Within ωB97X-D3(BJ), gaseous La(CF3)2⁺ (singlet, rearranged, cation of: bis(trifluoromethyl)lanthanum) is found to have a vibrational zero-point energy of 0.578 eV.
Within ωB97X-D3(BJ), gaseous Ru(NH3)⁺ (quartet, cation of: ammineruthenium) is found to have a vibrational zero-point energy of 1.052 eV, a lowest harmonic vibrational frequency of 380 cm-1 and a highest harmonic vibrational frequency of 3565 cm-1.
gaseous Hf(NEtMe)4⁻ (doublet, anion of: tetrakis(ethylmethylamido)hafnium (TEMAH)) was studied in ωB97X-D3(BJ) (remark: more diffuse functions might bind the anion more; the ion is at best metastable), where its vibrational zero-point energy equals 11.869 eV.
gaseous SiF3(NHMe)⁻ (doublet, anion of: trifluoro(methylamino)silane) was studied in ωB97X-D3(BJ) (remark: the ion is at best metastable), where its vibrational zero-point energy equals 1.692 eV.
gaseous NbCl5(CO)⁻ (doublet, anion of: carbonylpentachloroniobium) was studied in ωB97X-D3(BJ), where its vibrational zero-point energy equals 0.371 eV, its lowest harmonic vibrational frequency equals 52 cm-1 and its highest harmonic vibrational frequency equals 2227 cm-1.
Within ωB97X-D3(BJ), gaseous NbF⁻ (quartet, anion of: niobium monofluoride) (remark: a ground state's spin is unsure) is found to have a vibrational zero-point energy of 0.035 eV and a harmonic vibrational frequency of 560 cm-1.
Within ωB97X-D3(BJ), gaseous Mo(CO)(N2)⁻ (quartet, anion of: carbonyl(dinitrogen)molybdenum) (remark: a ground state's spin is unsure) is found to have a vibrational zero-point energy of 0.392 eV, a lowest harmonic vibrational frequency of 50 cm-1 and a highest harmonic vibrational frequency of 1968 cm-1.
Within ωB97X-D3(BJ), gaseous WCp2H2⁻ (doublet, anion of: bis(cyclopentadienyl)dihydridotungsten) (remark: the ion is at best metastable) is found to have a vibrational zero-point energy of 4.921 eV.
gaseous IO⁺ (triplet, cation of: iodine monoxide) was studied in ωB97X-D3(BJ), where its vibrational zero-point energy equals 0.055 eV and its harmonic vibrational frequency equals 888 cm-1.
gaseous ZrCpH3⁻ (doublet, anion of: (cyclopentadienyl)trihydridozirconium) was studied in ωB97X-D3(BJ), where its vibrational zero-point energy equals 2.674 eV.
gaseous Rh(SiH3)(CO)4⁻ (doublet, anion of: tetracarbonyl(silyl)rhodium) was studied in ωB97X-D3(BJ), where its vibrational zero-point energy equals 1.481 eV.
Within ωB97X-D3(BJ), gaseous Si(OH)⁺ (singlet, cation of: hydroxosilicon) is found to have a vibrational zero-point energy of 0.358 eV.